* Y5In2O [Pnma]: r²SCAN mean Bader basin volume (Y) 20.8 Å³, mean Bader basin volume (In) 43.1 Å³, mean Bader basin volume (O) 13.6 Å³
* hexagonal Zr5Ge3 [P6_3/mcm]: r²SCAN mean Bader basin volume (Zr) 17.0 Å³, mean Bader basin volume (Ge) 24.7 Å³
* triclinic C13H9BCl3N [P-1]: r²SCAN+rVV10 mean Bader basin volume (C) 10.5 Å³, mean Bader basin volume (H) 6.4 Å³, mean Bader basin volume (B) 2.2 Å³, mean Bader basin volume (N) 11.9 Å³, mean Bader basin volume (Cl) 30.5 Å³
* tetragonal Y2MnNi3Ga4 [P-4m2]: r²SCAN mean Bader basin volume (Y) 15.4 Å³, mean Bader basin volume (Mn) 14.8 Å³, mean Bader basin volume (Ni) 16.8 Å³, mean Bader basin volume (Ga) 17.4 Å³
* orthorhombic FeRhIr2 [Pmm2]: r²SCAN mean Bader basin volume (Fe) 9.8 Å³, mean Bader basin volume (Rh) 14.1 Å³, mean Bader basin volume (Ir) 15.4 Å³
* V3Ru5 [Pbam]: r²SCAN mean Bader basin volume (V) 8.9 Å³, mean Bader basin volume (Ru) 16.2 Å³
* trigonal IrPt2Sb6 [P-31m]: r²SCAN mean Bader basin volume (Ir) 24.1 Å³, mean Bader basin volume (Pt) 22.4 Å³, mean Bader basin volume (Sb) 23.9 Å³
* Ag2AuGa [P4/mmm]: r²SCAN mean Bader basin volume (Ag) 16.5 Å³, mean Bader basin volume (Au) 20.5 Å³, mean Bader basin volume (Ga) 14.5 Å³